According to HSE06 hybrid DFT, a (100)-oriented surface of Na1 Rb1 S1 [P4/nmm] (9.3 Å film) has a valence band maximum below the vacuum level of 4.0 eV.
According to HSE06 hybrid DFT, a (010)-oriented surface of F6 Ge2 Pb1 [C2/m] (13.9 Å film) has a valence band maximum below the vacuum level of 6.4 eV.
According to WC, the (010) surface of Ag2MnCr2S6 [C2/m] (10.2 Å film) has a valence band maximum below the vacuum level of 4.9 eV.
According to r2SCAN meta-GGA, a (001)-oriented surface of O5 Sc4 [I4/m] (4.3 Å film) has a valence band maximum below the vacuum level of 2.7 eV.
According to rVV10, a 2D slab of Bi2 I2 S1 Se1 [Pm] (1 layer) (remark: doubtful) has a valence band maximum below the vacuum level of 6.2 eV.
At the HISS level, a (100)-oriented surface of Cl2 F2 Fr2 Hg1 [I4/mmm] (5.0 Å film) shows a valence band maximum below the vacuum level of 7.2 eV.
According to r2SCAN meta-GGA, a (001)-oriented surface of F6 Sr1 Ti1 [Fm-3m] (12.8 Å film) has a valence band maximum below the vacuum level of 9.4 eV.
At the DFT (PBEsol) level, a neutral S-site vacancy (site 8 of 9) in a sheet of Mo3 S9 Se1 W2 (30-atom cell) (remark: doubtful) shows a valence band maximum below the vacuum level of 5.6 eV.